Compound, Space group, Case, Functional, Work function Φ [eV]
Au2SnBi, Pmmn, "(001) surface, 7.8 Å film", DFT-HSE06, 4.41
MoPd2Si3 (110), #26, 9.6 Å film, DFT-r2SCAN, 4.81
FeCoNi3 (11-20), #160, 4.9 Å film, DFT (LDA), 4.25
CaMg4La5 (110), #123, 5.6 Å film, DFT-HSE06, 3.23
CaZnSn (10-10), #186, 4.0 Å film, DFT-PBEsol, 3.57
Ca2Y2Au3 (10-11), #166, 8.5 Å film, SCAN+rVV10, 2.98
TaNbVW, F-43m, "(110) surface, 6.7 Å film", r2SCAN+SOC, 4.79
SrMgSn (100), #62, 4.0 Å film, DFT-PBEsol, 3.21